Calculated properties

CaScTiPt2 [I-4m2], (100) surface, 6.6 Å film
functional: SevenNet-0 (machine-learned potential)
surface energy: 0.92 J/m2

orthorhombic Ca₂Zn₄GeSi₃ [C222], Ga_Si (5-fold site), on 1 of 9 sublattice sites
functional: PBEsol
substitution energy: 0.01 eV

(10-10)-oriented hexagonal Y₃AuAl₃Ge₂ surface [P-62m], film 18.1 angstroms in thickness
functional: r²SCAN
mean distance to the nearest neighbour: 2.766 Å
distance between the film's outermost nuclei: 17.05 Å
shortest distance between two atoms: 2.639 Å

Ca2MnI6 [P-31m], sheet, 2 layers
functional: r2SCAN+rVV10
mean distance to the nearest neighbour: 2.976 Å
height between the outermost atoms: 10.44 Å
mean spacing of the layers: 6.975 Å

tetragonal Hf₅Co₄Pd [P4/mmm]
functional: PBEsol
density of states within about 0.4 eV of the Fermi level: 0.930 states/eV per atom
spin polarisation near the Fermi level: -1.73 %
largest spin moment on one atom: 0.706 μB

cubic TiW₇ [Im-3m], Mg_Ti, on 1 of 4 sublattice sites
functional: PBEsol
density of states within about 0.4 eV of the Fermi level: 0.569 states/eV per atom

orthorhombic SrCaSnO₄ [Cmcm]
functional: r²SCAN
remark: doubtful: the cell and its end members may not have kept one structure
energy of mixing from Sr2SnO4 and Ca2SnO4 in the I4/mmm structure: 10.15 meV/atom

rhombohedral BaNiCu₂ [R-3m]
functional: HSE06
density of states within about 0.2 eV of the Fermi level: 0.367 states/eV per atom
mean Fermi velocity: 6.407 10⁵ m/s

monoclinic Cs₆AgAu₃I₂ [C2]
functional: PBEsol
remark: doubtful
mean electron mass: 0.82 m_e

(010)-oriented monoclinic NaBi₂NbO₆ surface [P2₁/c], film 9.1 angstroms in thickness
functional: HSE06
ionization energy: 6.22 eV

trigonal Ga₇AlTe₄Se₄ [P3m1], neutral V_Ga (site 3 of 7), vs. pure elements, 48 atoms/cell
functional: HSE06+D3(BJ)
remark: doubtful: it includes the strain energy of another functional's geometry
defect formation energy: 2.19 eV

(010)-oriented orthorhombic Zr₆IrCu₅ surface [Cmmm], film 20.4 angstroms in thickness
functional: HISS
remark: doubtful: it includes the strain energy of another functional's geometry
surface energy: 1.81 J/m2